{"formula": "Fe2AlB2 MAB phase", "case": "(100) surface plane, 5.8 Å film", "xc": "DFT (LDA)", "magnetic moment per atom [μB per atom]": 0.31}
{"formula": "L21 MnAu2Al", "case": "(110) surface plane, 4.5 Å film", "xc": "DFT (LDA)", "magnetic moment per atom [μB per atom]": 1.13}
{"formula": "Fe3NiB2", "sg": "No. 42", "case": "(110) surface plane, 7.0 Å film", "xc": "DFT (LDA)", "magnetic moment per atom [μB per atom]": 0.92}
{"formula": "CoCu2", "sg": "No. 164", "xc": "DFT-PBEsol", "magnetic moment per atom [μB per atom]": 0.48}
{"formula": "antiperovskite Mn3GaC", "xc": "DFT-PBE", "magnetic moment per atom [μB per atom]": 0.80, "measured": "saturation moment per atom 0.852 μB (cubic perovskite, ferromagnetic cubic phase)"}
{"formula": "IrNi2Cu", "sg": "No. 47", "case": "(110) surface plane, 6.4 Å film", "xc": "DFT (LDA)", "magnetic moment per atom [μB per atom]": 0.20}
{"formula": "Sb2MnFeO6", "sg": "No. 146", "xc": "DFT-r2SCAN", "remark": "not the ground state", "magnetic moment per atom [μB per atom]": 0.79}
{"formula": "CrI2Cl", "case": "isolated sheet", "xc": "DFT-HSE06", "magnetic moment per atom [μB per atom]": 0.75}